K₂AlTlTe₄ (potassium aluminum thallium telluride) [I4̄2m, No. 121] | LDA | atomic volume: 31.3 Å^3/atom
barium monosilicide [Imma, No. 74], at the lattice parameters of BaAl | GGA-PBEsol | average DOS within approximately ±0.2 eV of the Fermi level: 0.393 states/eV per atom | mean Fermi velocity ⟨vF⟩: 4.391 10⁵ m/s | unscreened plasma energy averaged over polarisation directions: 2.629 eV | direction-averaged resistivity scaling figure of merit (ρ0λ): 36.94 10⁻¹⁶ Ω m²
RbMgCsF₄ (rubidium magnesium cesium fluoride) [I4mm, No. 107] | rev-vdW-DF2 | enthalpy of formation: -3.17 eV atom⁻¹
Ba₂InO₃Br [P4/nmm, No. 129] | GGA-PBEsol | lowest zone-centre optic mode frequency (negative when imaginary): 37.39 cm⁻¹ | mean clamped-ion dielectric constant: 4.450 | orientationally averaged refractive index in the long-wavelength limit: 2.110